Calculated properties

crystal	space group	system	theory	remark	formation energy with Fermi level in mid gap [eV]
PtF4	Fdd2	Tm on Pt's site, in the growth that favours it most	r2SCAN with HSE06 band edges	further charges may be stable	2.11
monoclinic CdCu2GeS3Se	No. 8	Se-site vacancy (VSe), in the growth that favours it most	r2SCAN with HSE06 band edges	further charges may be stable	1.43
3R-MoTe2	No. 160	Mo-on-Te antisite defect (MoTe), site 3a at 0 0 0.42, in the growth that favours it most	r2SCAN+rVV10 with HSE06 band edges	-	3.92
orthorhombic LaO3Rh	No. 62	C at the O position (CO), site 4c at 0.48 0.25 0.6, in the growth that favours it most	r2SCAN with HSE06 band edges	further charges may be stable	5.53
La2NBr2F	Ibam	N vacancy, in the growth that favours it most	r2SCAN with HSE06 band edges	further charges may be stable	-1.80
triclinic HO8P2RbZn2	No. 2	C at the O position (CO), site 2i at 0.43 0.7 0.55, in the growth that favours it most	r2SCAN with HSE06 band edges	-	5.02
monoclinic Al4O15Sc2Sr6	No. 5	Fe at the Sc position (FeSc), in the growth that favours it most	r2SCAN with HSE06 band edges	further charges may be stable	0.75
Sr2YAlTe5	Cmc21	Sr vacancy, site 4a at 0 0.12 0, in the growth that favours it most	r2SCAN+rVV10 with HSE06 band edges	further charges may be stable	1.02